Calculated properties

abstraction Rh(EtCp)(CO)2(g) + CH3(g) → Rh(cyclo[C(CHCH3)CHCHCHCH])(CO)2(g) + CH4(g) | ωB97X-D3(BJ) | activation entropy at 298 K and 1 bar (from separated reactants, doublet path): -137.5 J/(mol K) | zero-point contribution to the activation enthalpy (from separated reactants, doublet path): -3.2 kJ/mol
gas-phase silylation reaction InF3 + SiHCl3 → In(SiCl3)F2 + HF | ωB97X-D3(BJ) | reaction entropy at 298 K and 1 bar: -10.1 J/(mol K) | zero-point contribution to the reaction enthalpy: -1.2 kJ/mol
reaction AlH2(EtCp)* → AlH(EtCp)* + H* on Al-terminated NiAl(100) | optB88-vdW//rev-vdW-DF2 (remark: the same calculation in rev-vdW-DF2 missed its lab check) | energy of the transition state relative to the gas-phase reactant: -2.83 eV
rutile TiO2 in P4_2/mnm, Tc dopant on a Ti site, charge -2, spin 3/2, about Cs symmetry, nucleus: O with 2 Ti at 1.87 to 2.01 Å and 1 Tc at 1.97 Å, 1.97 Å from the atom with the most spin | HSE06 (remark: this charge is never the stable one) | net p spin on the atom (in its PAW sphere): 0.009 electrons
Ni3 Si1 in Pm-3m, K dopant on a Ni site | r²SCAN | Bader charge of K: 0.46 e | magnetic moment of K: 0 μB | relaxation volume: 17.5 Å³ | shortest K-Ni distance: 2.59 Å | shortest K-Si distance: 2.73 Å
thermal ALD cycle WOF4 / purge / HCHO / purge for W on W(110), doses: 10 Pa for 2 s then 100 Pa for 10 s, with 5 s purges | a mean-field microkinetic model on rev-vdW-DF2 (worse than guessing on published processes) (remark: this model missed its lab check; saturation is unsure, as dense layers rebuild the surface; no growth of W, with solid C favoured; that may be false, as this functional puts deposition too far uphill) | net W growth per cycle (100 °C): 0.00 atoms/nm² | net W growth per cycle (200 °C): 0.00 atoms/nm² | net W growth per cycle (300 °C): 0.00 atoms/nm² | net W growth per cycle (400 °C): 0.0077 atoms/nm²
β-Si3N4(0001) with a NH2 coverage of 6.0 nm⁻² and a NH coverage of 6.0 nm⁻², etch step (*N)2(*NH)SiF + HF(g) + H2O(g) → (*N)(*NH)SiF2 + *NH + H2O(g) (HF breaking the Si-N back bond (to *N), with H2O as the proton's relay), surface unit cell of 1.50 nm² | RPBE//r²SCAN+rVV10 (remark: r2SCAN+rVV10 missed its lab check on barriers; a barrierless path may exist; a higher saddle may lie on the way; the saddle covers only a later part of the step; the saddle covers only part of the step) | reverse barrier (from the adsorbed products): 0.09 eV
bilayer of GaSe-type GaInTe2 (Te-Ga-In-Te from the bottom) in AbbA BaaB stacking, stacking listed bottom to top, anions in uppercase | optB86b-vdW (remark: not checked against measurements) | valence band maximum relative to the vacuum above: -5.253 eV | conduction band minimum relative to the vacuum above: -4.444 eV